DFT results

PBE0-D3(BJ)//ωB97X-D3(BJ) predicts that the gas-phase oxidative addition TaHCp2 + CH3OH → TaH2(CH3O)Cp2 (remark: the same calculation in ωB97M-V missed its lab check on transition metals' reaction enthalpies; strong spin-orbit coupling is left out; the path may end in a higher isomer of the product) has a ΔH of reaction at 298 K of -130.6 kJ mol⁻¹. r2SCAN-D4//ωB97X-D3(BJ) predicts that the gas-phase oxidative addition TaHCp2 + PH3 → TaH2(PH2)Cp2 (remark: the same calculation in ωB97M-V missed its lab check on transition metals' reaction enthalpies; strong spin-orbit coupling is left out) has a ΔH of reaction at 298 K of -135.3 kJ mol⁻¹.